Calculated properties

TiMo3Ga2C2 in P3m1, trigonal; PET-MAD-S 1.6 (machine-learned potential); shear modulus (Hill average) 79.33 GPa; Young's modulus (Hill average) 204.3 GPa; elastic constant C11 243.4 GPa; elastic constant C12 95.47 GPa; elastic constant C13 132.2 GPa; elastic constant C33 238.1 GPa
tetragonal strontium hafnate in I4/mcm, tetragonal, substitutional tantalum on the strontium site (Ta_Sr), 1 out of 8; LDA (VWN); net spin moment of the cell 3 μB; largest spin moment on one atom 1.564 μB
Mn3Al in Pm-3m; PBEsol+DMFT; largest lasting moment of a d shell in the paramagnet 1.866 μB; largest instantaneous moment of a d shell 2.596 μB
AgBC4P4 in P-43m; TPSS; mean electron mass 1.94 electron masses
Zr5AlSn3 in P6_3/mcm, hexagonal, neutral missing tin atom (v_Sn), cell size N_atoms = 36; DFT-PBEsol; density of states within about 0.4 eV of the Fermi level 0.750 states/eV per atom
K2CuBr3 in Pnma; DFT (LDA); theoretical widest gap near the Fermi level 2.029 eV; theoretical gap between filled and empty levels 2.029 eV
Nb2Mo2Co3 in P3m1, trigonal; DFT (LDA); theoretical band gap 0.00 eV
BaTiO3 (BTO) in C222_1, orthorhombic, substitutional antimony on the titanium site (Sb_Ti) (site 2 of 2), 1 out of 6; MACE-MPA-0 (machine-learned potential); substitution energy 5.44 eV
ZrCl2I2 in P2/c, monoclinic, neutral missing iodine atom (v_I), relative to the pure elements, supercell of 30 atoms; MACE-MPA-0+D3(BJ) (machine-learned potential); defect formation energy 2.19 eV
InSbTe3 in P2/m, monoclinic; r²SCAN+D3(BJ); mean distance from In to its 6 nearest neighbours 3.030 Å; mean distance from Sb to its 6 nearest neighbours 3.051 Å
LaYAsSb in R3m, neutral Sb interstitial, 28-atom cell; BEEF-vdW; density of states within about 0.4 eV of the Fermi level 0.271 states/eV per atom
Ir3Co2 in R-3m, (10-11) surface, 4.6 Å film; PET-OMat-S (machine-learned potential); surface energy 2.58 J/m²
ZnTe (zinc telluride) in R-3m, rhombohedral, neutral missing zinc atom (v_Zn), cell size N_atoms = 28; DFT (LDA) (remark: doubtful: the moment doesn't fit the electron count, so bands are partly filled on this k-mesh); net spin moment of the cell 0.575 μB; largest spin moment on one atom 0.083 μB
TiCu7Au2 in C2/m, monoclinic; DFT (r2SCAN); volume 13.2 Å³ per atom
(1 1 0) TaNbCo surface in Fmmm, orthorhombic, 4.3 Å thin film; r²SCAN+rVV10 (remark: doubtful: it includes the strain energy of another functional's geometry); surface energy 3.05 J/m²
hexagonal YGaO3 in P63cm, Se substituting for O (site 3 of 4), 1 in 18; OFR2; theoretical widest gap near the Fermi level 2.377 eV; theoretical gap between filled and empty levels 2.377 eV